Calculated properties

Formula & Space group & Theory & Computed min. direct gap [eV] \\
\hline
Cs3SiS3 & C2/m & HSE06 & 3.66 \\